First-principles data

trigonal GaBPAs (P3m1, #156) was studied in PET-MAD-S 1.6 (machine-learned potential), where its Voigt–Reuss–Hill shear modulus equals 68.48 GPa, its Hill-averaged Young's modulus equals 166.5 GPa, its second-order elastic constant C11 equals 175.7 GPa, its second-order elastic constant C12 equals 42.17 GPa, its second-order elastic constant C13 equals 47.73 GPa and its second-order elastic constant C33 equals 268.1 GPa.

Within EAM (force field), Co3Cu (P-6m2) is found to have a Voigt–Reuss–Hill shear modulus of 64.03 GPa, a Hill-averaged Young's modulus of 170.0 GPa, a second-order elastic constant C11 of 251.5 GPa, a second-order elastic constant C12 of 139.8 GPa, a second-order elastic constant C13 of 96.52 GPa and a second-order elastic constant C33 of 308.5 GPa.

monoclinic MnZnCl2Br2 (C2/m, #12) was studied in rVV10, where its Voigt–Reuss–Hill shear modulus equals 10.70 GPa, its Hill-averaged Young's modulus equals 28.06 GPa and its largest local spin magnetic moment μ_spin equals 4.319 μB.

hexagonal Ta2Mo3C5 (P-6m2, #187) was studied in SevenNet-l3i5 (machine-learned potential), where its Voigt–Reuss–Hill shear modulus equals 156.7 GPa, its Hill-averaged Young's modulus equals 397.5 GPa, its second-order elastic constant C11 equals 469.7 GPa, its second-order elastic constant C12 equals 194.6 GPa, its second-order elastic constant C13 equals 147.6 GPa and its second-order elastic constant C33 equals 678.1 GPa.

Ta2Nb2WP5 (R-3m) was studied in PET-OMat-S (machine-learned potential), where its Voigt–Reuss–Hill shear modulus equals 56.61 GPa, its Hill-averaged Young's modulus equals 152.2 GPa, its second-order elastic constant C11 equals 234.4 GPa, its second-order elastic constant C12 equals 122.4 GPa, its second-order elastic constant C13 equals 140.1 GPa and its second-order elastic constant C33 equals 198.0 GPa.

hexagonal TaVN2 (P-6, #174) was studied in SevenNet-0 (machine-learned potential), where its Voigt–Reuss–Hill shear modulus equals 48.16 GPa, its Hill-averaged Young's modulus equals 136.3 GPa, its second-order elastic constant C11 equals 286.3 GPa, its second-order elastic constant C12 equals 231.2 GPa, its second-order elastic constant C13 equals 230.6 GPa and its second-order elastic constant C33 equals 527.9 GPa.

monoclinic ordered Sn0.25Si0.75O2 (C2, #5) was studied in SevenNet-0 (machine-learned potential), where its Voigt–Reuss–Hill shear modulus equals 24.57 GPa and its Hill-averaged Young's modulus equals 43.49 GPa.

Within PET-MAD-S 1.6 (machine-learned potential), trigonal ScYN2 (P3m1, #156) is found to have a Voigt–Reuss–Hill shear modulus of 49.13 GPa, a Hill-averaged Young's modulus of 129.2 GPa, a second-order elastic constant C11 of 180.1 GPa, a second-order elastic constant C12 of 137.3 GPa, a second-order elastic constant C13 of 84.35 GPa and a second-order elastic constant C33 of 124.0 GPa.

MgZnSSe (P3m1) was studied in PET-MAD-S 1.6 (machine-learned potential), where its Voigt–Reuss–Hill shear modulus equals 24.18 GPa, its Hill-averaged Young's modulus equals 63.89 GPa, its second-order elastic constant C11 equals 95.62 GPa, its second-order elastic constant C12 equals 46.55 GPa, its second-order elastic constant C13 equals 36.48 GPa and its second-order elastic constant C33 equals 105.0 GPa.

Within MACE-MPA-0 (machine-learned potential), tetragonal Sr2TiPbO6 (P4/mmm, #123) is found to have a Voigt–Reuss–Hill shear modulus of 73.83 GPa, a Hill-averaged Young's modulus of 186.4 GPa, a second-order elastic constant C11 of 250.9 GPa, a second-order elastic constant C12 of 70.73 GPa, a second-order elastic constant C13 of 70.17 GPa and a second-order elastic constant C33 of 254.8 GPa.

Within EAM (force field), L10 FePt (P4/mmm) is found to have a Voigt–Reuss–Hill shear modulus of 58.26 GPa, a Hill-averaged Young's modulus of 160.2 GPa, a second-order elastic constant C11 of 318.3 GPa, a second-order elastic constant C12 of 140.6 GPa, a second-order elastic constant C13 of 193.8 GPa and a second-order elastic constant C33 of 237.7 GPa.

Within PET-OMAD-S+D3(BJ) (machine-learned potential), In3AlP4 (Pmm2) (on the lattice of In3AlAs4) is found to have a Voigt–Reuss–Hill shear modulus of 32.09 GPa, a Hill-averaged Young's modulus of 77.84 GPa, a Poisson's ratio (Hill) of 0.213, a longitudinal sound speed in the polycrystalline material of 4.713 km/s, a vt (polycrystal) of 2.847 km/s and a ΘD (elastic) of 316.4 K.

Within GFN1-xTB (tight binding), monoclinic Ti3V3C2N4 (C2/m, #12) is found to have a Voigt–Reuss–Hill shear modulus of 107.6 GPa, a Hill-averaged Young's modulus of 279.1 GPa, a Poisson's ratio (Hill) of 0.297, a longitudinal sound speed in the polycrystalline material of 7.843 km/s, a vt (polycrystal) of 4.214 km/s and a ΘD (elastic) of 683.8 K.

Within SevenNet-0 (machine-learned potential), rhombohedral Cs4MgAs2Cl12 (R-3m, #166) is found to have a Voigt–Reuss–Hill shear modulus of 3.54 GPa, a Hill-averaged Young's modulus of 9.43 GPa, a second-order elastic constant C11 of 17.71 GPa, a second-order elastic constant C12 of 7.50 GPa, a second-order elastic constant C13 of 5.14 GPa and a second-order elastic constant C33 of 13.95 GPa.

tetragonal ordered Sn0.2Si0.8C (I-4m2, #119) was studied in PET-OMAD-S (machine-learned potential), where its Voigt–Reuss–Hill shear modulus equals 147.5 GPa, its Hill-averaged Young's modulus equals 353.7 GPa, its second-order elastic constant C11 equals 430.6 GPa, its second-order elastic constant C12 equals 34.06 GPa, its second-order elastic constant C13 equals 121.7 GPa and its second-order elastic constant C33 equals 346.1 GPa.

Within PET-MAD-S 1.6 (machine-learned potential), tetragonal YAg2GaH8 (I-4, #82) is found to have a Voigt–Reuss–Hill shear modulus of 16.25 GPa, a Hill-averaged Young's modulus of 44.00 GPa, a second-order elastic constant C11 of 61.56 GPa, a second-order elastic constant C12 of 41.54 GPa, a second-order elastic constant C13 of 42.43 GPa and a second-order elastic constant C33 of 80.60 GPa.

monoclinic ZrPt3Si3Ge (Pm, #6) was studied in PET-OMAD-S (machine-learned potential), where its Voigt–Reuss–Hill shear modulus equals 47.00 GPa, its Hill-averaged Young's modulus equals 127.6 GPa, its Poisson's ratio (Hill) equals 0.358, its longitudinal sound speed in the polycrystalline material equals 4.394 km/s, its vt (polycrystal) equals 2.067 km/s and its ΘD (elastic) equals 276.5 K.

tetragonal Cd2TiSiO6 (P4/mmm, #123) was studied in SevenNet-l3i5 (machine-learned potential), where its Voigt–Reuss–Hill shear modulus equals 81.63 GPa, its Hill-averaged Young's modulus equals 216.5 GPa, its second-order elastic constant C11 equals 350.1 GPa, its second-order elastic constant C12 equals 147.8 GPa, its second-order elastic constant C13 equals 152.8 GPa and its second-order elastic constant C33 equals 275.0 GPa.

Within PET-OMat-S (machine-learned potential), rhombohedral MgGeSSe (R3m, #160) is found to have a Voigt–Reuss–Hill shear modulus of 30.70 GPa, a Hill-averaged Young's modulus of 77.59 GPa, a second-order elastic constant C11 of 103.2 GPa, a second-order elastic constant C12 of 38.45 GPa, a second-order elastic constant C13 of 30.31 GPa and a second-order elastic constant C33 of 89.86 GPa.

orthorhombic Ga3AlP2Sb2 (Amm2, #38) was studied in MACE-MPA-0 (machine-learned potential), where its Voigt–Reuss–Hill shear modulus equals 32.53 GPa, its Hill-averaged Young's modulus equals 83.26 GPa, its Poisson's ratio (Hill) equals 0.280, its empirically estimated Vickers hardness equals 4.912 GPa, its longitudinal sound speed in the polycrystalline material equals 4.855 km/s and its vt (polycrystal) equals 2.684 km/s.

rhombohedral BiSbSeTe2 (R3m, #160) was studied in PET-OMat-S+D3(BJ) (machine-learned potential), where its Voigt–Reuss–Hill shear modulus equals 21.66 GPa, its Hill-averaged Young's modulus equals 55.59 GPa, its second-order elastic constant C11 equals 81.17 GPa, its second-order elastic constant C12 equals 25.38 GPa, its second-order elastic constant C13 equals 32.36 GPa and its second-order elastic constant C33 equals 49.72 GPa.

orthorhombic Sn2GeSiO8 (Pmmm, #47) was studied in MACE-MPA-0 (machine-learned potential), where its Voigt–Reuss–Hill shear modulus equals 105.0 GPa, its Hill-averaged Young's modulus equals 268.5 GPa, its Poisson's ratio (Hill) equals 0.278, its longitudinal sound speed in the polycrystalline material equals 7.565 km/s, its vt (polycrystal) equals 4.194 km/s and its ΘD (elastic) equals 629.2 K.

Within PET-MAD-S 1.6 (machine-learned potential), rhombohedral ordered ZnSe0.4Te0.6 (R3m, #160) is found to have a Voigt–Reuss–Hill shear modulus of 26.58 GPa, a Hill-averaged Young's modulus of 68.02 GPa, a second-order elastic constant C11 of 91.10 GPa, a second-order elastic constant C12 of 33.19 GPa, a second-order elastic constant C13 of 28.26 GPa and a second-order elastic constant C33 of 100.9 GPa.

Within MACE-MPA-0 (machine-learned potential), tetragonal HfTa2C3 (I4/mmm, #139) is found to have a Voigt–Reuss–Hill shear modulus of 231.0 GPa, a Hill-averaged Young's modulus of 566.0 GPa, a second-order elastic constant C11 of 645.6 GPa, a second-order elastic constant C12 of 230.8 GPa, a second-order elastic constant C13 of 155.7 GPa and a second-order elastic constant C33 of 713.9 GPa.

Within GGA-PBEsol, wurtzite CdS (P63mc) is found to have a Voigt–Reuss–Hill shear modulus of 17.18 GPa, a Hill-averaged Young's modulus of 47.12 GPa, a second-order elastic constant C11 of 85.49 GPa, a second-order elastic constant C12 of 52.58 GPa and a second-order elastic constant C13 of 44.85 GPa. Measurements on it find a shear modulus of 15 GPa (hexagonal, 293 K, polycrystal average from single-crystal data), a Young's modulus of 45 GPa, a C11 of 85.65 GPa (hexagonal, single crystal, constant electric field), a C12 of 58.1 GPa (wurtzite, 300 K) and a C13 of 45.67 GPa (B4 (α-ZnS type), 300 K).

orthorhombic ordered AlP0.25As0.75 (Pmm2, #25) was studied in GGA-PBE, where its Voigt–Reuss–Hill shear modulus equals 41.63 GPa, its Hill-averaged Young's modulus equals 104.5 GPa, its Poisson's ratio (Hill) equals 0.255, its empirically estimated Vickers hardness equals 6.285 GPa and its longitudinal sound speed in the polycrystalline material equals 6.186 km/s.

FeCoGeSi (P21) was studied in PET-OMat-S (machine-learned potential), where its Voigt–Reuss–Hill shear modulus equals 93.86 GPa, its Hill-averaged Young's modulus equals 239.2 GPa, its Poisson's ratio (Hill) equals 0.274, its longitudinal sound speed in the polycrystalline material equals 6.292 km/s, its vt (polycrystal) equals 3.509 km/s and its ΘD (elastic) equals 511.8 K.

tetragonal ordered HgS0.5Te0.5 (P-4m2, #115) (in the Cd2STe lattice) was studied in Stillinger-Weber (force field), where its Voigt–Reuss–Hill shear modulus equals 16.33 GPa, its Hill-averaged Young's modulus equals 44.23 GPa, its second-order elastic constant C11 equals 67.55 GPa, its second-order elastic constant C12 equals 36.67 GPa, its second-order elastic constant C13 equals 44.56 GPa and its second-order elastic constant C33 equals 70.96 GPa.

hexagonal-diamond Ge (P63/mmc) was studied in GGA-PBEsol (remark: doubtful), where its Voigt–Reuss–Hill shear modulus equals 47.41 GPa, its Hill-averaged Young's modulus equals 115.3 GPa, its second-order elastic constant C11 equals 141.9 GPa, its second-order elastic constant C12 equals 39.99 GPa, its second-order elastic constant C13 equals 23.83 GPa and its second-order elastic constant C33 equals 149.7 GPa. Experimentally, Ge (Fd-3m) has a shear modulus of 55 GPa (polycrystal, 298 K) and a Young's modulus of 132 GPa.

Within SevenNet-0 (machine-learned potential), monoclinic ordered Hf0.25Zr0.75O2 (P2, #3) is found to have a Voigt–Reuss–Hill shear modulus of 62.29 GPa, a Hill-averaged Young's modulus of 164.5 GPa, a Poisson's ratio (Hill) of 0.320, a longitudinal sound speed in the polycrystalline material of 6.134 km/s, a vt (polycrystal) of 3.154 km/s and a ΘD (elastic) of 449.3 K.

tetragonal ordered GaP0.5As0.5 (P-4m2, #115) (in the In2PAs lattice) was studied in PET-OMAD-S (machine-learned potential), where its Voigt–Reuss–Hill shear modulus equals 31.87 GPa, its Hill-averaged Young's modulus equals 65.11 GPa, its second-order elastic constant C11 equals 65.93 GPa, its second-order elastic constant C12 equals -3.41 GPa, its second-order elastic constant C13 equals 4.68 GPa and its second-order elastic constant C33 equals 60.29 GPa.

Within PET-OMat-S (machine-learned potential), trigonal TiPt3Al2 (P-3m1, #164) is found to have a Voigt–Reuss–Hill shear modulus of 49.37 GPa, a Hill-averaged Young's modulus of 135.4 GPa, a second-order elastic constant C11 of 284.8 GPa, a second-order elastic constant C12 of 149.6 GPa, a second-order elastic constant C13 of 128.9 GPa and a second-order elastic constant C33 of 218.8 GPa.